Simulation summary

LDA predicts that Ag substituting for Au (7-fold site) in Au3Sn2Sb2 in C2/m (1 in 12) has an electronic density of states near the Fermi level (within about 0.4 eV) of 0.430 states/eV per atom. HSEsol predicts that tellurium-site antimony (SbTe) (site 2 of 2) in ordered PtSSe0.5Te0.5 in No. 156 (1 out of 6) has an electronic density of states near the Fermi level (within about 0.4 eV) of 0.108 states/eV per atom. HSE06 predicts that indium-site zinc (ZnIn) in HfTi2In in No. 123 (1 out of 8) has an electronic density of states near the Fermi level (within about 0.4 eV) of 0.791 states/eV per atom. PBEsol gives a neutral nickel-on-copper antisite defect (NiCu) in Co2NiCuAl4 in No. 123 (calculated in a cell of 32 atoms) an electronic density of states near the Fermi level (within about 0.4 eV) of 0.539 states/eV per atom, a degree of spin polarisation around EF of -3.82 %, a total spin moment ms of the cell of 2.767 Bohr magnetons and a maximum site-projected spin moment of 0.327 Bohr magnetons. r²SCAN gives a neutral tin-on-copper antisite defect (SnCu) in Ag2CuSnTe4 in No. 121 (calculated in a cell of 32 atoms) an electronic density of states near the Fermi level (within about 0.4 eV) of 0.282 states/eV per atom. BEEF-vdW gives tin-site antimony (SbSn) in CaLaPt4Sn2 in No. 187 (1 out of 8) an electronic density of states near the Fermi level (within about 0.4 eV) of 0.508 states/eV per atom. PBEsol predicts that zinc-site copper (CuZn) in Sc2RuZn4 in No. 129 (1 out of 16) has an electronic density of states near the Fermi level (within about 0.4 eV) of 0.405 states/eV per atom. r²SCAN predicts that gallium-site zinc (ZnGa) (4-fold site) in ordered CaIr2Ga1.5Al0.5 in No. 115 (1 out of 12) has an electronic density of states near the Fermi level (within about 0.4 eV) of 0.374 states/eV per atom.